Simulation summary

- Nb<sub>2</sub>Mo<sub>2</sub>O<sub>11</sub> [R-3m], atomically thin sheet, 2L: r2SCAN+D3(BJ) CBM effective mass 0.57 mₑ
- Ba2GeO2Te2 [P21/m]: PBEsol CBM effective mass 0.23 mₑ